r2SCAN predicts that one fluorine atom introduced into the amorphous Ti42C17N41 structure (in one cell, at the highest saddle of the easiest endless path, with nearby atoms Ti 2.05, Ti 2.13, Ti 2.28, Ti 2.36 Å away) (remark: a learned potential made the glass) has a net Bader charge of the fluorine atom of -0.82 e, a F partial volume (approx.) of 0.0 Å³ and a maximum atomic displacement in the host (occurring for N) of 1.07 Å.